First-principles data

1. Sc3TaNb2C6 [C2/m]: DFT-r2SCAN shear modulus 180 GPa, Young's modulus 430 GPa, Poisson ratio 0.20, density 6.76 g/cm³, hydrostatic bulk modulus 238 GPa, universal anisotropy index 0.03
2. Pd2Ag [I4/mmm]: DFT-r2SCAN states at the Fermi level 0.74 per eV per atom